Simulation summary

tetragonal CsRbH₂Cl₄ in No. 97, (100) facet, t_film = 14.3 Å by PBEsol → surface formation energy 0.10 J m⁻²